First-principles data

| Compound | Symmetry | Functional | Reflectivity (450 nm) [%] | Reflectivity (550 nm) [%] | Reflectivity (633 nm) [%] | Reflectivity (650 nm) [%] |
|---|---|---|---|---|---|---|
| Al7MgLa2 | P-4m2 | r²SCAN | 63 | 59 | 60 | 60 |